Calculated properties

[r2SCAN meta-GGA] Ru3Ni in P-6m2: atomic volume = 12.9 Å³ per atom
[r²SCAN+rVV10] tetragonal AgCuCdSiSe4 in I-4, Bi-for-Cd substitution (Bi_Cd), 1 in every 4 substituted (remark: doubtful): total magnetic moment per cell = 0.185 Bohr magnetons, largest on-site spin moment = 0.051 Bohr magnetons
[HSE06 hybrid DFT] trigonal Mo2Ru3Ni in P3m1, (11-20) facet, 8.1 Å slab (remark: doubtful: it includes the strain energy of another functional's geometry): specific surface energy = 2.84 J/m2
[r²SCAN+rVV10] hexagonal MnCuGa in P-62m, (10-10) facet, 20.1 Å slab: total magnetic moment per atom = 1.27 μ_B/atom
[r2SCAN meta-GGA] rhombohedral Zr2W2C3 in R-3m, (11-20) facet, 4.7 Å slab: mean NN distance = 2.080 Å, z_max − z_min of the slab's atomic positions = 3.201 Å, shortest interatomic distance = 1.932 Å
[r²SCAN+D3(BJ)] ZrTiSe4 in P2/m, Cl substituting for Se (next to 1 Ti and 2 Zr), 1 in 16: DOS near E_F (about ±0.4 eV) = 0.367 states/eV per atom
[r2SCAN meta-GGA] monoclinic PdPt3O2Cl4 in C2/m: E_form = -0.48 eV per atom
[r²SCAN+rVV10] rhombohedral gallium(II) sulfide (GaS) in R-3m, Fe-for-S substitution (Fe_S), 1 in every 26 substituted (remark: doubtful): substitutional energy = 4.56 eV
[optB88-vdW] ZrPt2Se5Te in Cm, sheet, 2 layers (remark: doubtful): E_vac − E_CBM = 4.52 eV
[r2SCAN meta-GGA] ScCo4Al8 in Immm: DOS near E_F (about ±0.4 eV) = 0.647 states/eV per atom
[DFT (PBEsol)] rhombohedral Ca2AuO2Br in R-3m, (11-20) facet, 7.5 Å slab: E_vac − E_CBM = 1.81 eV
[DFT (PBEsol)] Rb2PdH4 in I4/mmm, (100) surface, 15.0 Å film: calculated min. direct gap = 2.547 eV
[HSE06 hybrid DFT] AgCd2AlO4 in I-42m, (100) surface, 5.1 Å film: calculated min. direct gap = 2.070 eV
[r²SCAN+rVV10] plumboselite (Pb3SeO5) in Cmc21, In-for-Se substitution (In_Se), 1 in every 4 substituted: total magnetic moment per cell = 1 Bohr magnetons, largest on-site spin moment = 0.296 Bohr magnetons
[r2SCAN meta-GGA] rhombohedral ordered Mg0.25Hg0.25Zn0.5Te in R3m, neutral Zn antisite on the Mg site (Zn_Mg), 32-site supercell, all Δμ = 0 relative to the elemental phases: E_form = 0.97 eV
[DFT (PBEsol)] cubic CeMnNi4 in F-43m, Sm-for-Ce substitution (Sm_Ce), 1 in every 4 substituted: substitutional energy = 0.88 eV
[DFT-LDA] NbRhAl2 in Cmmm: DOS near E_F (about ±0.4 eV) = 0.395 states/eV per atom
[r2SCAN meta-GGA] CaGa2As2 in P63/mmc: calculated widest gap in the density of states around E_F = 0.267 eV, calculated energy gap between occupied and unoccupied states = 0.267 eV
[AM05] triclinic LaNiCu2 in P-1, (001) facet, 18.0 Å slab (remark: doubtful: it includes the strain energy of another functional's geometry): specific surface energy = 1.54 J/m2
[HISS] β-H3Fe2O3Cl, Cu-for-Fe substitution (Cu_Fe) (4-fold site), 1 in every 8 substituted (remark: doubtful): calculated widest gap in the density of states around E_F = 2.359 eV
[DFT (PBEsol)] tetragonal AgCuHgSiSe4 in I-4, In-for-Hg substitution (In_Hg), 1 in every 4 substituted: substitutional energy = -0.16 eV
[r²SCAN+SOC] monoclinic Hf2RuAu6 in C2/m (remark: doubtful: it includes the strain energy of another functional's geometry): E_form = -0.43 eV per atom
[HSE06 hybrid DFT] Ga7Al3 in P-1, neutral Ga vacancy (site 2 of 4), 30-atom cell, Ga-rich (remark: doubtful: it includes the strain energy of another functional's geometry): E_form = 0.03 eV
[r2SCAN meta-GGA] trigonal ordered In0.125Ga0.375Al0.5N in P3m1, Ge-for-Al substitution (Ge_Al) (site 4 of 4), 1 in every 12 substituted: a = 3.180 Å, c lattice constant = 20.93 Å, doped-site bond distance d_avg, averaged over the 4 nearest neighbours = 1.903 Å, ΔV_atom/V_atom = 0.551 %